Simulation summary

Formula & Space group & Case & Method & Remark & Log10 of the solubility in O atoms per host atom (100 °C) & Log10 of the solubility in O atoms per host atom (400 °C) & Log10 of the solubility in O atoms per host atom (800 °C) \\
\hline
titanium silicide (Ti$_{5}$Si$_{3}$) & P6$_{3}$/mcm & $\mathrm{O_{i}}$ center, under 1 bar each of H2O and H2, if no compound forms & r2SCAN+rVV10 on rescaled r2SCAN geometries & not checked against measurements; beyond the dilute limit, so only a formal value & 45.6 & 24.0 & 14.2 \\